{"formula": "amorphous SiO2 surface with an OH density of 4.1 nm⁻²", "case": "Mo(CO)6 adsorbed on a full inhibitor layer of acetic acid (bound by AcOH + OH* → C2H3O2* + H2O; 3.4 per nm²), less one molecule per cell,, 1.45 nm² cell", "xc": "optB88-vdW//r²SCAN+rVV10", "remark": "not checked against measurements; one patch of a glass that a learned potential made; the slab has a lower form", "E_ads of the molecule (negative = bound) [eV]": -0.78}